Calculated properties

At the DFT-PBEsol level, Br4 Cl2 Cs1 Li1 Te1 in C2 (remark: doubtful) shows a directionally averaged hole effective mass (harmonic mean) of 5.490 m_e.
According to r²SCAN+D3(BJ), HfPt2O6 in P-31m has a directionally averaged hole effective mass (harmonic mean) of 2.094 m_e.
At the DFT (LDA) level, ScSb5Se3Te6 in Cm shows a directionally averaged hole effective mass (harmonic mean) of 0.272 m_e.
At the mTASK level, Mg1 Mn2 O8 in P-3m1 (remark: doubtful) shows a directionally averaged hole effective mass (harmonic mean) of 2.810 m_e.
According to optPBE-vdW, Cu2 Mo1 Se4 in P-42m has a directionally averaged hole effective mass (harmonic mean) of 1.136 m_e.
At the DFT-PBEsol level, Ge4 Ni1 Pt3 Ti4 in P-43m shows a directionally averaged hole effective mass (harmonic mean) of 0.699 m_e, a G_VRH of 69.87 GPa, a polycrystalline Young's modulus (Hill) of 183.6 GPa, an ω_max(Γ) of the simulation cell of 299.0 cm⁻¹, an excess enthalpy over a mechanical mixture of F-43m TiPtGe and F-43m TiNiGe of 13.58 meV atom⁻¹ and a Poisson's ratio (Hill) of 0.314.
According to DFT-PBEsol, Ge1 Hf1 O4 in I41/amd has a directionally averaged hole effective mass (harmonic mean) of 2.311 m_e, a G_VRH of 91.61 GPa, a polycrystalline Young's modulus (Hill) of 240.9 GPa, an elastic stiffness constant C11 of 384.9 GPa, an elastic stiffness constant C12 of 83.35 GPa and an elastic stiffness constant C13 of 143.9 GPa.
At the MS1 level, Cd1 Hg2 S3 in Cmc21 shows a directionally averaged hole effective mass (harmonic mean) of 0.143 m_e.